Computed values

cubic SnK2Cl6 (space group #225); PBEsol; electron effective mass 0.44 m0